Formula & Case & Method & Remark & Result \\
\hline
a-HfO2 (6.7 OH/nm²) & reaction [CHO2]* + HfCl4 → Cl* + [CHO2]HfCl3* at a full inhibitor layer of HCOOH (bound by HCOOH + OH* → CHO2* + H2O; 6.7 per nm²), 1.19 nm² surface unit cell & r2SCAN+rVV10 & not checked against measurements; in the adsorbed product the ligand only bridges to the surface; one patch of a glass that a learned potential made & reaction energy (from the separated reactants to the adsorbed products) -1.31 eV \\
bare Cu(110) & reaction Ru(tmm)(CO)3 → C7H5O3Ru* + H* (by C-H scission; Ru(tmm)(CO)3 = tricarbonyl(trimethylenemethane)ruthenium), 1.08 nm² cell & rev-vdW-DF2//r2SCAN+rVV10 & not checked against measurements & reaction energy (from the separated reactants to the adsorbed products) -1.36 eV \\
bare W(110) & reaction MoCl5 → MoCl4* + Cl* at a full inhibitor layer of phenylphosphonic acid (bound by PhPO3H2 → PC6H6O3* + ½ H2; 2.0 per nm²), 1.48 nm² cell & rev-vdW-DF2//r2SCAN+rVV10 & not checked against measurements & reaction energy (from the separated reactants to the adsorbed products) -1.79 eV \\
a-SiO2 (4.1 OH/nm²) & reaction [C7H5O2]* + HfCl4 → Cl* + [C7H5O2]HfCl3 at a full inhibitor layer of benzoic acid (bound by PhCOOH + OH* → C7H5O2* + H2O; 3.4 per nm²), less one molecule per cell,, 1.45 nm² surface unit cell & HSE06-D3(BJ)//r2SCAN+rVV10 & not checked against measurements; one patch of a glass that a learned potential made; the slab has a lower form & reaction energy (from the separated reactants to the separated products) 0.53 eV \\
clean Ru(0001) & reaction [C4H9O3Si]H* + RuO4 → [C4H9O3Si]RuO3(OH)* at a full inhibitor layer of butyltrihydroxysilane (bound by Si(nBu)(OH)3 → SiC4H11O3* + ½ H2; 5.1 per nm²), less one molecule per cell,, 1.57 nm² surface unit cell & optB88-vdW//r2SCAN+rVV10 & not checked against measurements; other bonds change too; the reference layer relaxed to a lower form & reaction energy (from the separated reactants to the adsorbed products) -4.04 eV \\
2×1-reconstructed Si(100) with both atoms of each dimer terminated by one Cl apiece & reaction SnCl4 → SnCl3* + Cl* (opening one of the surface's Si-Si bonds), 1.18 nm² surface unit cell & r2SCAN+rVV10 & not checked against measurements & reaction energy (from the separated reactants to the adsorbed products) 1.15 eV \\